Calculated properties

Pb2ZnTcO6 in I4/m | MACE-MPA-0 (machine-learned potential) (remark: without LO-TO splitting) | highest zone-center phonon: 679 cm-1